Calculated properties

compound & symmetry & case & theory & surface formation energy [J/m^2] \\
\hline
Rh$_{6}$Ca$_{2}$B & No. 225 & (111)-oriented surface, 4.7 Å thick film & GGA-PBEsol & 1.64 \\
YNb2Ru3 & P4/mmm & (110) surface, 4.4 Å film & GGA-PBEsol & 1.94 \\
NiRu$_{4}$V$_{3}$ & No. 139 & (100)-oriented surface, 8.4 Å thick film & SevenNet-l3i5 (machine-learned potential) & 1.93 \\
Au$_{4}$Rh & No. 87 & (100)-oriented surface, 9.5 Å thick film & GGA-PBEsol & 1.70 \\